At the DFT-r2SCAN level, Sr2Ag4Zn3In (space group C222) shows a N(E) within ~0.4 eV of E_F of 0.456 states/eV per atom.
At the PET-OMAD-S (machine-learned potential) level, the (0001) surface of Mg4Cu2Zn (space group R-3m) (7.0 Å film) shows a surface energy σ of 0.8 J/m².
At the DFT-HSE06 level, a MgMnPd6(100) slab (space group I4mm) (film thickness 3.9 Å) shows a calculated band gap of 0.0 eV.
According to optB86b-vdW, MgB4 (space group Pnma) has a calculated band gap of 0.4 eV.